Calculated properties

Within optB88-vdW, TaNbCo4Al6 in I4/mmm (under biaxial strain of -1% in the (100) plane) is found to have a calculated band gap of 0.00 eV. CuSnS3 in R-3 was studied in r²SCAN+D3(BJ), where its formation energy equals -0.34 eV/atom. Within r²SCAN, BeZn3S4 in P-43m is found to have a volume of 18.2 Å³/atom. Within HSE12s, RbK2AgO2 in I4/mmm is found to have a calculated band gap of 2.76 eV. Ba2Bi2O2S3 in C2/m was studied in HSE12s, where its calculated band gap equals 2.24 eV. Within r²SCAN, Ba2SrNa in P4mm is found to have a density of 2.762 g/cm³, a mean distance to the nearest neighbour of 4.079 Å, a lattice constant a of 4.612 Å, a lattice constant c of 10.89 Å and a mean distance from the Na site to its 14 nearest neighbours of 4.375 Å. Cs3H2Br in P-3m1 was studied in r²SCAN, where its mean electronic relative permittivity equals 2.693, its long-wavelength refractive index (mean over directions) equals 1.641 and its birefringence (extraordinary less ordinary index) equals 0.009. Within PBEsol, Mg3Pd6Ag2Au in C2/m (under biaxial strain of -0.8% in the (001) plane) is found to have a lowest optical phonon at the zone centre (negative if imaginary) of 56.35 cm⁻¹. Sr3InO in Pm-3m was studied in revTPSS, where its calculated band gap equals 0.00 eV. Fr2Na3I2Br3 in C2/m was studied in PBEsol (remark: doubtful), where its hole mass (harmonic mean over directions) equals 1.332 m_e. Within rVV10, Sc2ZnGa in Fm-3m is found to have a calculated band gap of 0.00 eV. Within AM05, Mg5Si in P-62m is found to have a calculated band gap of 0.00 eV. Within PBEsol, PdAl in Pm-3m (on the lattice of PdCu) is found to have a calculated band gap of 0.00 eV. TiWSe2Te2 in P3m1 was studied in SCAN+rVV10, where its density of states within about 0.2 eV of the Fermi level equals 0.249 states/eV per atom. Within AM05, Zr2CdN in Cmcm is found to have a calculated band gap of 0.00 eV. CaInCl3 in Cmcm (with the lattice vectors of CaInBr3) was studied in GW (G₀W₀@r²SCAN), where its calculated smallest direct gap equals 5.655 eV. Within TPSS, RhAl3 in Cmcm is found to have a density of states within about 0.2 eV of the Fermi level of 0.369 states/eV per atom. Ba2H2BrCl3 in Pm was studied in N12, where its static dielectric constant equals 8.9. Within PBEsol, MgHgTe2 in P-4m2 (remark: without LO-TO splitting) is found to have a highest zone-center phonon of 249 cm-1. Within PBEsol, La4Rh4PbSi3 in I4mm is found to have a bulk modulus of 71 GPa. ZnAg2TiS4 in I-4 was studied in LDA, where its calculated band gap equals 0.93 eV. Within PBEsol, Bi4As2Se3S in Cm is found to have a volume of 26.3 Å³/atom. Within optB88-vdW, MgAu2GeO4 in I-4 (remark: doubtful: it includes the strain energy of another functional's geometry) is found to have a formation energy of -1.20 eV/atom. Within LDA, SrCa2SSe2 in Immm (under biaxial strain of -2.4% in the (001) plane) is found to have a lowest optical phonon at the zone centre (negative if imaginary) of 111.1 cm⁻¹.